DFT results

With DFT-LDA, we obtain for La3Y2Se6 (C2/m) a density of states N(E) averaged over approximately E_F ± 0.4 eV of 0.358 states/eV per atom.
Calculations on monoclinic BaIrO3 (C2/c) with HSE06 hybrid DFT yield a density of states N(E) averaged over approximately E_F ± 0.4 eV of 0.409 states/eV per atom.
With r2SCAN meta-GGA, we obtain for Ru on a lattice site (Ru_Ag) (site 1 of 2) in 4H-Ag (1-in-36 replacement) a density of states N(E) averaged over approximately E_F ± 0.4 eV of 0.311 states/eV per atom and a spin polarization near E_F of -10.22 %.
With optPBE-vdW, we obtain for Hf at the Ti position (Hf_Ti) in rhombohedral TiW6 (R-3m) (1-in-4 replacement) a density of states N(E) averaged over approximately E_F ± 0.4 eV of 0.467 states/eV per atom.
With DFT-LDA, we obtain for monoclinic La4SnSbSe2 (P2/m) (remark: doubtful) a density of states N(E) averaged over approximately E_F ± 0.4 eV of 0.332 states/eV per atom.
With HSE06 hybrid DFT, we obtain for Se substituting for B in TiB (Pnma) (1 in 16) a density of states N(E) averaged over approximately E_F ± 0.4 eV of 0.342 states/eV per atom.
Calculations on a neutral vacancy on the Sr sublattice (V_Sr) in tetragonal SrFe2P4 (I4/mmm) (28-atom supercell) with r2SCAN meta-GGA yield a density of states N(E) averaged over approximately E_F ± 0.4 eV of 0.534 states/eV per atom.
Calculations on neutral Ti on the Ta site (Ti_Ta) (site 2 of 2) in triclinic Ta3Nb2TiC6 (P-1) (24-atom supercell) with OFR2 yield a density of states N(E) averaged over approximately E_F ± 0.4 eV of 0.343 states/eV per atom.
Calculations on orthorhombic Ti3TaGe2Si6 (C222) with DFT (PBEsol) yield a density of states N(E) averaged over approximately E_F ± 0.4 eV of 0.284 states/eV per atom.
Calculations on tetragonal MgCo2Sn (P4/mmm) with vdW-DF3-opt1 yield a density of states N(E) averaged over approximately E_F ± 0.4 eV of 0.664 states/eV per atom.
Calculations on rhombohedral Au5Sn (R32) with DFT-LDA yield a density of states N(E) averaged over approximately E_F ± 0.4 eV of 0.277 states/eV per atom.
Calculations on monoclinic SnPt2STe5 (Cm) with HSE06+D3(BJ) yield a density of states N(E) averaged over approximately E_F ± 0.4 eV of 0.190 states/eV per atom.
Calculations on N at the C position (N_C) (site 3 of 4) in rhombohedral Ta5V2C7 (R-3m) (4.76% N doping) with BEEF-vdW yield a density of states N(E) averaged over approximately E_F ± 0.4 eV of 0.405 states/eV per atom.
Calculations on HfTiIr4Zn2 (P4/mmm) with optB88-vdW (remark: doubtful) yield a density of states N(E) averaged over approximately E_F ± 0.4 eV of 0.225 states/eV per atom.
Calculations on Ag at the Mg position (Ag_Mg) (next to 2 Cu, 2 La and 8 Mg) in hexagonal Mg4LaCu (P-62m) (1-in-24 replacement) with HSE03 yield a density of states N(E) averaged over approximately E_F ± 0.4 eV of 0.558 states/eV per atom.
Calculations on As substituting for O (2-fold site) in PdHgRh2O6 (Cmmm) (1 in 18) with HSE06 hybrid DFT yield a density of states N(E) averaged over approximately E_F ± 0.4 eV of 0.381 states/eV per atom.
With optPBE-vdW, we obtain for hexagonal YRh4Ga6 (P-6m2) a density of states N(E) averaged over approximately E_F ± 0.4 eV of 0.406 states/eV per atom.
With MS-PBEl, we obtain for trigonal ZrSnS2Te2 (P3m1) a density of states N(E) averaged over approximately E_F ± 0.4 eV of 0.336 states/eV per atom.
With DFT-LDA, we obtain for Ti5MnIr6 (P2/m) (remark: not the ground state) a density of states N(E) averaged over approximately E_F ± 0.4 eV of 0.823 states/eV per atom, a spin polarization near E_F of -11.63 % and a maximum local spin moment of 3.219 Bohr magnetons.
With HSE06 hybrid DFT, we obtain for tetragonal BaPt2Ga2 (I4/mmm) a density of states N(E) averaged over approximately E_F ± 0.4 eV of 0.457 states/eV per atom.
With r2SCAN+SOC, we obtain for orthorhombic HfRuSi (Pnma) a density of states N(E) averaged over approximately E_F ± 0.4 eV of 0.367 states/eV per atom.
With DFT (PBEsol), we obtain for La4PtSeS2 (Imma) a density of states N(E) averaged over approximately E_F ± 0.4 eV of 0.645 states/eV per atom.
With DFT (PBEsol), we obtain for Re substituting for W in WGe2 (I4/mmm) (1 in 9) a density of states N(E) averaged over approximately E_F ± 0.4 eV of 0.260 states/eV per atom.
Calculations on a neutral Sn interstitial (Sn_i) in tetragonal Mg4In4Sn (I4/mmm) (27-atom supercell) with DFT (PBEsol) yield a density of states N(E) averaged over approximately E_F ± 0.4 eV of 0.392 states/eV per atom.
Calculations on hexagonal Pd3Ni7 (P-6m2) with WC yield a density of states N(E) averaged over approximately E_F ± 0.4 eV of 1.625 states/eV per atom, a spin polarization near E_F of -61.82 % and a maximum local spin moment of 0.773 Bohr magnetons.
With r2SCAN meta-GGA, we obtain for P substituting for S (next to 3 W) in a sheet of TaW2SnS8 (1 in 32) a density of states N(E) averaged over approximately E_F ± 0.4 eV of 0.282 states/eV per atom.
With r2SCAN meta-GGA, we obtain for In at the Sn position (In_Sn) in cubic Ba3SnN (Pm-3m) (1-in-8 replacement) a density of states N(E) averaged over approximately E_F ± 0.4 eV of 1.143 states/eV per atom.
Calculations on a neutral vacancy on the C sublattice (V_C) (site 3 of 3) in triclinic Ti5TaC5 (P-1) (33-atom supercell) with r2SCAN+rVV10+SOC yield a density of states N(E) averaged over approximately E_F ± 0.4 eV of 0.348 states/eV per atom.
With HSE06 hybrid DFT, we obtain for MoIr2Al8 (Immm) a density of states N(E) averaged over approximately E_F ± 0.4 eV of 0.185 states/eV per atom.
Calculations on As substituting for Ge (site 1 of 3) in Ba2Mg3AlGe4 (P-4m2) (5% As) with HSE06 hybrid DFT (remark: doubtful: the cells may differ in a second way, such as a distortion that only some of them made, so their differences needn't come from the stated change) yield a density of states N(E) averaged over approximately E_F ± 0.4 eV of 0.174 states/eV per atom.
Calculations on orthorhombic Nb5SeO (Cmmm) with HSE06+D3(BJ) (remark: doubtful: it relaxed to a cell whose proportions differ from the given one's by over 8%) yield a density of states N(E) averaged over approximately E_F ± 0.4 eV of 0.510 states/eV per atom and a mixing energy relative to Nb5O2 and Nb5Se2 in the I4/mmm structure of 114.3 meV atom⁻¹.
With DFT (PBEsol), we obtain for tetragonal Ba4Sr4Ca5 (I4/m) a density of states N(E) averaged over approximately E_F ± 0.4 eV of 1.578 states/eV per atom.